{"formula": "oxygen volume diffusion in crystalline fcc gold", "xc": "r2SCAN", "remark": "this method missed its lab check", "excess energy of O on a substitutional site over the most favorable O configuration there [eV]": 0.04, "relative stability of the O interstitial (energy above the lowest-energy O state there) [eV]": 0.00}
{"formula": "O diffusion along the Σ17 (530)[001] symmetric tilt grain boundary in bcc Mo", "xc": "PBEsol", "remark": "the same calculation in r2SCAN missed its lab check", "excess energy of O on a substitutional site over the most favorable O configuration there [eV]": 0.98, "relative stability of the O interstitial (energy above the lowest-energy O state there) [eV]": 0.00}